DFT results

| Crystal | Case | Functional | Remark | ⁶⁷Zn Fermi contact coupling constant [MHz] | Smallest-magnitude ⁶⁷Zn A-tensor principal component [MHz] | Principal ⁶⁷Zn HFCC (middle in magnitude) [MHz] | ⁶⁷Zn hyperfine principal value (largest in magnitude) [MHz] |
|---|---|---|---|---|---|---|---|
| amorphous GaZnO_x (Ga/Zn = 1/5) | Zn atom (neighbours O at 1.92, 1.95, 1.95 and 2.05 Å; nearest metal Ga at 3.06 Å; 5.05 Å from the defect) at an O vacancy holding one H (charge 0; as H on metal; the missing O was bonded to 4 Zn; nearest metals Zn at 2.0 Å, Zn at 2.0 Å, Zn at 2.1 Å, Zn at 2.3 Å and Zn at 3.5 Å) | r²SCAN | not checked against measurements; a learned potential made the glass; it may ionize in a larger cell; the isotropic part lacks core polarization; this form is never the stable one in HSE06 | 16.0 | 15.0 | 15.5 | 17.4 |
| amorphous GaZnO_x (Ga/Zn = 1/1) | Zn atom (neighbours O at 1.92, 1.98, 2.05 and 2.17 Å; nearest metal Ga at 2.82 Å; 2.34 Å from the defect) at an O vacancy with one H 2.5 Å away (charge 0; as H on metal; the missing O was bonded to 1 Ga and 2 Zn; the metals nearest to the vacant site are Ga at 1.6 Å, Zn at 1.7 Å, Zn at 2.3 Å, Ga at 3.2 Å and Ga at 3.4 Å) | r²SCAN | not checked against measurements; a learned potential made the glass; the isotropic part lacks core polarization; this form is never the stable one in HSE06 | -4.1 | -2.7 | -4.7 | -5.0 |
| amorphous GaZnO_x (Ga/Zn = 2/1) | Zn atom (neighbours O at 2.07, 2.08, 2.08 and 2.20 Å; H at 1.83 Å; nearest metal Zn at 3.10 Å; 1.72 Å from the defect) at an O vacancy holding one H (charge 0; as H on metal; the missing O was bonded to 2 Ga and 1 Zn; nearest metals Zn at 1.7 Å, Ga at 2.1 Å, Ga at 2.5 Å, Ga at 3.0 Å and Ga at 3.2 Å) | r²SCAN | not checked against measurements; a learned potential made the glass; it may ionize in a larger cell; the isotropic part lacks core polarization; this form is never the stable one in HSE06 | 102 | 99.0 | 100 | 108 |
| amorphous InGaZnO4 of low density (5.24 g/cm³) | Zn atom (neighbours O at 1.95, 1.96 and 1.97 Å; nearest metal Zn at 2.79 Å; 2.14 Å from the defect) at an O vacancy with one H 3.8 Å away (charge 0; as H on metal; the missing O was bonded to 1 In and 2 Zn; the metals nearest to the vacant site are Zn at 1.8 Å, In at 1.9 Å, Zn at 2.1 Å, Zn at 2.5 Å and Zn at 3.2 Å) | LAK on r2SCAN geometries | not checked against measurements; a learned potential made the glass; the isotropic part lacks core polarization; this form is never the stable one in HSE06 | 22.0 | 15.9 | 18.8 | 31.4 |